DFT results

formula  space group  theory  remark  formation energy [eV per atom]
AlB4Zn  P6/mmm, #191  LDA  doubtful: it includes the strain energy of another functional's geometry  0.10
AlCuGa2La  Imm2, #44  HSE06  doubtful: it includes the strain energy of another functional's geometry  -0.61